r²SCAN-D4/SMD//B3LYP-D4 predicts that the aqueous cleavage of the Si-H bond of Si(SiH3)(NH2)(OH)-H (a cluster model of silicon with nitrogen) by water (associative pathway in pure water, 3 extra explicit H2O) (remark: this method missed its lab check; probably overstates the barrier, as another protonated group would leave first) has a Gibbs energy barrier at 25 °C (largest rise from the reactants or any minimum reached first) of 64.0 kJ/mol and a log10 of the Eyring rate per bond in s⁻¹ (25 °C, in pure water) of 1.6. LC-ωPBE-D3(BJ)/SMD//B3LYP-D4 predicts that the reaction in water of the HF2⁻ anion with the silicon nitride model compound Si(NH2)3-NHSi(NH2)3 to break the Si–N bond (3 extra explicit H2O, [etchant] = 1 M, associative pathway) (remark: this method missed its lab check; probably overstates the barrier, as another protonated group would leave first; ωB97M-V's Si-N barriers are far below those from measured etch rates) has a Gibbs energy barrier at 25 °C (largest rise from the reactants or any minimum reached first) of 52.9 kJ/mol and a log10 of the Eyring rate per bond in s⁻¹ (25 °C, 1 mol/L of etchant) of 3.5. r²SCAN-D4/SMD//B3LYP-D4 gives In–Sb bond cleavage in InCl2(H2O)-SbH2 (a cluster model of InSb) by HBr in aqueous solution (3 extra explicit H2O, [etchant] = 1 M (pre-associated), not the lowest path found, metal first coordinates the incoming group) (remark: this method missed its lab check; the metal has fewer neighbors than in many solids, so may react far more easily than its film; the metal may hold too few waters; ωB97M-V's barriers on metals are below measured ones) a Gibbs energy barrier at 25 °C (largest rise from the reactants or any minimum reached first) of 86.5 kJ/mol. ωB97M-V/C-PCM//B3LYP-D4 gives the aqueous cleavage of the B-O bond of [B(OH)F2-OSiH3]⁻ (a cluster model of borosilicate glass) by water (3 further explicit waters, in pure water, dissociative path) (remark: this method missed its lab check; rough, as its top isn't a saddle) a Gibbs energy barrier at 25 °C (largest rise from the reactants or any minimum reached first) of 104.8 kJ/mol and a log10 of the Eyring rate per bond in s⁻¹ (25 °C, in pure water) of -5.6. PBE0-D3(BJ)/SMD//B3LYP-D4 gives the aqueous cleavage of the Si-C bond of Si(OH)2F-CH2SiH3 (a cluster model of SiC or SiCO) by acid hydrolysis with H3O⁺ (3 further explicit waters, etchant at 1 mol/L, direct path with no adduct) (remark: this method missed its lab check; probably too high, as the hydronium must stay beside the bond) a Gibbs energy barrier at 25 °C (largest rise from the reactants or any minimum reached first) of 169.2 kJ/mol and a log10 of the Eyring rate per bond in s⁻¹ (25 °C, 1 mol/L of etchant) of -16.9. ωB97M-V/C-PCM//B3LYP-D4 gives Ge-Ge bond cleavage by HF in the germanium cluster model Ge(GeH3)(OH)2-GeH3 in water (3 additional explicit water molecules, 1 M etchant, direct pathway without an adduct, not the lowest path found) (remark: this method missed its lab check; ωB97M-V's barriers for Ge and SiGe are far above those from measured etch rates) a Gibbs energy barrier at 25 °C (largest rise from the reactants or any minimum reached first) of 141.6 kJ/mol. LC-ωPBE-D3(BJ)/SMD//B3LYP-D4 gives the aqueous cleavage of the Ge-Si bond of GeH(OH)2-SiH3 (a cluster model of SiGe) by HF (3 further explicit waters, etchant at 1 mol/L, an alternative to the lowest path found, associative path) (remark: this method missed its lab check; ωB97M-V's barriers for Ge and SiGe are far above those from measured etch rates) a Gibbs energy barrier at 25 °C (largest rise from the reactants or any minimum reached first) of 175.7 kJ/mol. LC-ωPBE-D3(BJ)/SMD//B3LYP-D4 predicts that H3O⁺-mediated acid hydrolysis of SiCl3-Cl at the silicon–chlorine bond in aqueous media (3 extra explicit H2O, [etchant] = 1 M, associative alternative to the lowest pathway found) (remark: this method missed its lab check; probably too high, as the hydronium must stay beside the bond) has a Gibbs energy barrier at 25 °C (largest rise from the reactants or any minimum reached first) of 91.4 kJ/mol. PBE0-D3(BJ)/SMD//B3LYP-D4 gives aqueous Ga-N scission with OH⁻ as the etching species (Ga(OH)2(H2O)-NHGa(OH)2(H2O) cluster for GaN) (hydrolysis in 1 M etchant with 3 extra explicit solvent waters) (remark: this method missed its lab check; the metal has fewer neighbors than in many solids, so may react far more easily than its film; the metal may hold too few waters; ωB97M-V's barriers on metals are below measured ones; forms with a further bridge, which can be much lower, were left out) a Gibbs energy barrier at 25 °C (largest rise from the reactants or any minimum reached first) of 65.5 kJ/mol and a log10 of the Eyring rate per bond in s⁻¹ (25 °C, 1 mol/L of etchant) of 1.3. r²SCAN-D4/SMD//B3LYP-D4 predicts that the aqueous Si(OH)3-C(SiH3)3 + HF reaction (Si-C cleavage, SiC or SiCO cluster model) (3 extra explicit H2O, [etchant] = 1 M, associative pathway) (remark: this method missed its lab check; rough, as its top isn't a saddle) has a Gibbs energy barrier at 25 °C (largest rise from the reactants or any minimum reached first) of 91.5 kJ/mol and a log10 of the Eyring rate per bond in s⁻¹ (25 °C, 1 mol/L of etchant) of -3.2. r²SCAN-D4/SMD//B3LYP-D4 gives Sn–O bond cleavage in Sn(OH)3-OSn(OH)3 (a cluster model of SnO2) by H3PO4 in aqueous solution (explicit solvation by 3 extra H2O, etchant conc. 1 M, alternate mechanism to the lowest found, via initial addition of the new ligand to the metal) (remark: this method missed its lab check; the metal has fewer neighbors than in many solids, so may react far more easily than its film; the metal may hold too few waters; ωB97M-V's barriers on metals are below measured ones; forms with a further bridge, which can be much lower, were left out) a Gibbs energy barrier at 25 °C (largest rise from the reactants or any minimum reached first) of 41.6 kJ/mol. ωB97M-V/C-PCM//B3LYP-D4 gives Si–Ge bond oxidation in Si(GeH3)2F-GeH3 (SiGe cluster model) by aqueous H2O2 (3 additional explicit water molecules, 1 M etchant, stepwise oxidation) (remark: this method missed its lab check; ωB97M-V's barriers for Ge and SiGe are far above those from measured etch rates) a Gibbs energy barrier at 25 °C (largest rise from the reactants or any minimum reached first) of 84.5 kJ/mol and a log10 of the Eyring rate per bond in s⁻¹ (25 °C, 1 mol/L of etchant) of -2.0.